hafnium-doped wurtzite Al0.75Sc0.25N (12.5% of the cation sites) with 4.17% compensating cation vacancies, unstressed, disorder represented by a single Al28Sc12Hf6N48 quasirandom cell
functional: LDA
remark: the same calculation in r2SCAN+rVV10 missed its lab check
squared thickness-mode coupling factor k_t²: 31.2 %

scandium trialuminide (Al3Sc) in Pm-3m, off-center Ni_Sc
functional: r2SCAN + defect scattering theory
remark: not checked against measurements
residual resistivity per atomic percent in the dilute limit: 19.3 μΩ cm per at.%

Mo(Mn) Σ3 (112)/[1-10] symmetric tilt grain boundary, bcc Mo host with Mn at the boundary, 0.73 nm² per solute atom
functional: r²SCAN
remark: this method missed its lab check
segregation energy at the most stable site, relative to a substitutional site in bulk Mo (negative = favorable segregation): -0.08 eV

α-Al2O3 in R-3c, F on O's site next to a vacancy of O, charge 0, spin 1/2, about C1 symmetry, nucleus: F with 3 Al at 1.77 to 2.07 Å, part of the defect, 2.53 Å from the atom with the most spin
functional: HSE
remark: in a test radical the isotropic part was over 25% off the all-electron value
isotropic part of the fluorine-19 hyperfine coupling: 1152 MHz
¹⁹F dipolar hyperfine coupling T (A∥ = A_iso + 2T): 76.3 MHz

amorphous In-Ga-Zn oxide (In:Ga:Zn = 1:1:4), Zn atom (bonded to 4 O; 2.33 Å from the defect) at interstitial H (charge -1; as a hydroxyl; nearest metals Zn at 2.2 Å, Zn at 2.3 Å, In at 2.5 Å, Zn at 2.7 Å and Zn at 2.9 Å)
functional: HSE06 on r2SCAN geometries
remark: such values missed their lab check; a learned potential made the glass; metals trap two of the electrons, and in HSE06 such forms are almost never as stable as charge +1; includes a lasting rearrangement of the glass
zinc-67 quadrupolar coupling C_Q: 25.9 MHz

clean Ru(0001), reaction C2H3O2* + NH3 → AcOH + NH2* at a full inhibitor layer of acetic acid (bound by AcOH → C2H3O2* + ½ H2; 7.6 per nm²), 1.57 nm² slab cell, gas phase at 10 Pa
functional: transition-state theory on r2SCAN+rVV10
remark: this method missed its lab check on layers' densities and losses
log10 of the backward rate constant (s⁻¹) at 250 °C: 12.8
log10 of the reaction probability at 250 °C: -12.1

a single Rh adatom at a close-packed step of Rh(100)
functional: r2SCAN+rVV10
remark: the program warned about an electronic state; the slab's magnetism may be an artefact
energy at the lower step edge relative to the terrace: -0.401 eV

Pca2₁ Hf0.5Zr0.5O2 with 9.38% Ni on cation sites, compensated by vacancies on 4.69% of O sites, unstressed, disorder represented by a single Zr15Hf14Ni3O61 quasirandom cell
functional: r2SCAN+rVV10
remark: not checked against measurements
calculated band gap (counting any defect levels): 1.9 eV

gaseous InHBr2, name: dibromohydridoindium
functional: ωB97X-D3(BJ)
Hirshfeld charge on In: 0.54 e
Hirshfeld charge on H: -0.09 e
Hirshfeld charge q(Br) per atom: -0.23 e

sigma 13 symmetric [001] tilt grain boundary on the (320) plane of face-centred cubic Cu
functional: LAK + Landauer transport
remark: the same calculation in r2SCAN missed its lab check
area-specific resistance: 0.121 fΩ m²
⟨R⟩, average electron reflection probability: 12.3 %
Landauer conductance per unit cross-sectional area: 1.019 ×10¹⁵ S/m²

clean Au(111), ordered monolayer of the thiol C11H25NS (R-SH → RS* + ½ H2, R = 11-aminoundecyl), 5.49 molecules/nm², 2 per cell
functional: optB88-vdW on rev-vdW-DF2 geometries
remark: this kind of calculation missed its lab check; without the metal adatoms that real thiolates bind; such changes were mostly too negative; noisy by about 0.05 eV; without the herringbone reconstruction
work function shift ΔΦ on coating: -0.68 eV

NiScGe in Pnma, r2SCAN-relaxed structure, b < a < c
functional: r2SCAN+SOC + Boltzmann transport with a constant relaxation time
remark: the same calculation in r2SCAN missed its lab check on Hall coefficients for a constant mean free path; so anisotropic that a polycrystal's value can lie far from the mean
ordinary low-field Hall coefficient RH for B ∥ a at 295 K (negative for electrons): 6.20 ×10⁻¹⁰ m³/C
initial slope dρ_H/dB of the ordinary Hall resistivity for B ∥ b at 295 K (negative if electron-like): 1.73 ×10⁻¹⁰ m³/C
ordinary Hall coefficient R0 in the low-field limit (T = 295 K, H ∥ c, negative for electrons): 2.14 ×10⁻¹⁰ m³/C
low-field ordinary Hall constant at 295 K, averaged over field directions (positive if hole-like): 3.36 ×10⁻¹⁰ m³/C

amorphous HfSiO4 network, one He atom
functional: transition-state theory on PBE0-D3(BJ) on r2SCAN+rVV10 geometries
remark: not checked against measurements; a learned potential made the glass; uncertain by an order of magnitude or more; a real film may be far more permeable
log10 permeability in mol/(m s Pa) at 25 °C (dilute-gas limit, median of 5 cells): -22.2
log10 permeability in mol/(m s Pa) at 200 °C (dilute-gas limit, median of 5 cells): -18.9
log10 permeability in mol/(m s Pa) at 400 °C (dilute-gas limit, median of 5 cells): -17.2
log10 permeability in mol/(m s Pa) at 900 °C (dilute-gas limit, median of 5 cells): -15.5

fluorite calcium difluoride, antimony-for-calcium substitution
functional: r²SCAN
remark: a lower state may be missing; this charge state isn't settled
Sb local moment for q = -4 (PAW sphere): 0.35 Bohr magnetons

gas-phase reaction Si(iPr)Cl3 → SiHCl3 + propene
functional: ωB97M-V//PBE0-D3(BJ)
remark: not checked against measurements
ΔH‡ (298 K), one step: 342.3 kJ mol⁻¹
GTS − G_reactants at 298 K and 1 bar, single step: 343 kJ mol⁻¹
GTS − G_reactants at 500 K and 1 bar, single step: 344 kJ mol⁻¹
GTS − G_reactants at 700 K and 1 bar, single step: 346 kJ mol⁻¹

amorphous SiO2 with 4.1 OH per nm², reaction C4H10O3P* + H* → C4H10 + HO3P* at a full inhibitor layer of butylphosphonic acid (bound by BuPO3H2 + OH* → PC4H10O3* + H2O; 3.4 per nm²), 1.45 nm² cell
functional: r2SCAN+rVV10
remark: one patch of a glass that a learned potential made; the slab has a lower form
dTS(H–C) of the bond formed in the reaction: 1.21 angstrom
dTS(P–C) of the bond cleaved in the reaction: 2.29 angstrom
dTS(O–H) of the bond cleaved in the reaction: 1.61 angstrom
lower bound on the imaginary frequency of the transition state: 396 cm^-1

gaseous SOF⁺, singlet, cation of: fluorooxosulfur
functional: ωB97X-D3(BJ)
Hirshfeld charge on S: 0.90 e
Hirshfeld charge on O: 0.01 e
Hirshfeld charge on F: 0.08 e

non-crystalline In–Ga–Zn oxide with [In]:[Ga]:[Zn] = 1:2:1, O atom (bonded to 1 In and 2 Zn; 3.38 Å from the defect) at interstitial H (charge -1; as a hydroxyl; nearest metals Zn at 2.5 Å, Zn at 2.5 Å, Zn at 2.5 Å, Ga at 3.2 Å and Ga at 3.2 Å)
functional: r²SCAN
remark: such values missed their lab check; a learned potential made the glass; metals trap two of the electrons, and in HSE06 such forms are almost never as stable as charge +1; includes a lasting rearrangement of the glass
C_Q (e²qQ/h) of ¹⁷O: 4.98 MHz
asymmetry parameter of the nuclear quadrupole interaction: 0.21

Hf–Re pair (neutral atoms, isolated), lowest state found, impact parameter b = 0, vs. Ecm
functional: scalar-relativistic PBE0
remark: not checked against measurements; lacks spin-orbit coupling, which matters here
minimum internuclear distance at a collision energy of 1 eV: 1.767 angstrom
minimum internuclear distance at a collision energy of 3 eV: 1.701 angstrom
minimum internuclear distance at a collision energy of 10 eV: 1.569 angstrom
minimum internuclear distance at a collision energy of 30 eV: 1.402 angstrom
minimum internuclear distance at a collision energy of 100 eV: 1.183 angstrom

the aqueous cleavage of the Si-O bond of Si(CH3)(OH)2-OSiH3 (a cluster model of a low-k organosilicate) by HO2⁻ (keeping its O-O bond), 3 further explicit waters, etchant at 1 mol/L, associative path
functional: ωB97M-V/C-PCM//B3LYP-D4
remark: this method missed its lab check
largest free energy barrier at 25 °C measured from the reactants or any preceding minimum: 60.9 kJ mol⁻¹
log10 of the Eyring rate constant per bond (s⁻¹) at 25 °C and 1 M etchant: 2.1

(10-10)-oriented GaN with one Ga–OH bond per surface Ga and one N–H bond per surface N, etch step *Ga + *OH + HCl(g) → *Ga-Cl + H2O(g) (HCl turning OH into H2O), computational cell spanning 0.99 nm² in the surface plane
functional: r2SCAN+rVV10
remark: the saddle covers only a later part of the step
change in outward dipole moment per cell from the initial surface to the transition state: 0.01 e Å

MoO(NH3)* → MoO* + NH3* on the Mo/N-terminated β-Mo2N(001) surface
functional: rev-vdW-DF2
remark: this method puts whole depositions too far uphill; the program warned about an electronic state
reaction energy at infinite separation of the adsorbed species: 0.16 eV

Ge(100)-2×1 saturated with one OH and one H per dimer (OH groups aligned on one side of the row), band of the rock of CH3 bonded to C (the 2nd highest in wavenumber of 3 such; 3 modes per cell) at the reacting site after the step O-H* + Hf(NEtMe)4 → O-Hf(NEtMe)3* + HNEtMe, cell covering 1.3 square nanometres
functional: r2SCAN+rVV10
remark: the product may have lower forms
harmonic vibrational frequency of the band's lowest mode: 888 cm^-1
ω_harm (highest mode of the band): 907 cm^-1
harmonic frequency (E ⊥ surface): 904 cm^-1
ν̃_harm for in-plane polarised light: 891 cm^-1

cubic Laves phase Pd2Ca
functional: r²SCAN
lattice constant a: 7.669 angstrom
lab value: a = 7.652 Å (C15)

rutile GeO2 in P42/mnm, vacancy of Ge, charge 0, spin 1, about Cs symmetry, nucleus: O with 1 O at 1.23 Å, part of the defect and with the most spin
functional: DD-PBE0 on HSE06 geometries
remark: a lower, rearranged state exists; the state is in doubt; the ground state is unsure
isotropic hyperfine interaction with the oxygen-17 nucleus: -55.8 MHz
b(¹⁷O) in A∥ = a + 2b: 58.3 MHz
¹⁷O quadrupole coupling constant: -7.64 MHz
spin density integrated over the atom's Voronoi cell: 1.209 electrons

bare Mo(110) versus 4H-SiC(0001), with one OH on each top Si atom, initial uptake of MoF6 with no inhibitor, precursor at 10 Pa
functional: transition-state theory on optB88-vdW//r2SCAN+rVV10 (no better than guessing on published processes)
remark: r2SCAN+rVV10 missed its lab check on sticking probabilities; first steps on ideal surfaces, not a film's selectivity; this approach missed its lab check on selectivity; uptake on Mo(110) may be too high; uptake on hydroxylated SiC may be too high
log10(rate on Mo(110) / rate on hydroxylated SiC) at 250 °C: 5.0
log10(rate on Mo(110) / rate on hydroxylated SiC) at 400 °C: 4.9
log10(rate on Mo(110) / rate on hydroxylated SiC) at 550 °C: 4.8

N on O's site in amorphous In-Zn oxide (In:Zn = 1:1), at an O site originally bonded to Zn at 1.86 Å, Zn at 1.88 Å, In at 2.07 Å
functional: HSE
remark: a learned potential made the glass; not checked against measurements, and a related check on crystals missed; a single hole may be bound too weakly; one site in one model
defect correlation energy U_eff: 0.67 eV

the coincidence interface of RuAl(110) with Al-terminated α-Al2O3(0001), matched at 8:5 surface cells, rotated by 0°, Al2O3 strained by 2.3% and 0.3%
functional: RPBE
remark: the same calculation in r2SCAN missed its lab check; an idealized interface; a lower structure may exist; the conductor's atoms have changed the termination; the interface was relaxed in a higher electronic state; its electronic or magnetic state is unsure
adhesion energy: 1.42 J/m²

[HfCl4(H2O)2] dissolved in water, S = 0 state in an octahedral environment
functional: ωB97M-V/SMD//B3LYP-D4 with no outer waters
IAO charge on Hf: 1.26 e
mean IAO ligand charge ⟨q(Cl)⟩: -0.43 e
average IAO charge per water ligand: 0.23 e
net atomic charge of the most positive H from IAO population analysis: 0.453 e

4H-carborundum in P63mc, selenium-for-carbon substitution, at a hexagonal (h) C lattice site, total spin moment 1 μB in the +1 charge state and 0 μB in the 0 charge state
functional: r²SCAN
remark: this method missed its lab check
(1+/0) defect level above the top of the valence band: 2.33 eV
(1+/0) defect level below the bottom of the conduction band: 0.28 eV

pristine (-111) facet of m-HfO2, surface Hf atom (bonded to 6 O, and to P of the adsorbate; 1.1 Å below the adsorbate-free surface's top heavy atom) beside intact adsorbed PH3, θ = 0.76 nm⁻²
functional: PBEsol ΔSCF on r2SCAN+rVV10 geometries
remark: its lab check passed, but had no case like this; its calibration, in a metal, may not carry over; less sure for a transition metal in a compound
hafnium 4f7/2 ionisation energy referred to the adsorbate-free surface's vacuum level after calibration against a single measured line: 21.43 eV

SiH4 adsorbed on bare β-Ga2O3(010), coverage 0.73 per nm², reacted: split into SiH3 (on O) and H (on Ga), 1 Si-H bond opened
functional: r2SCAN+rVV10
remark: not checked against measurements; the surface is metastable, as it has a lower form; other products may be lower
E_ads for reactive adsorption from the gas phase (negative if exothermic): -2.41 eV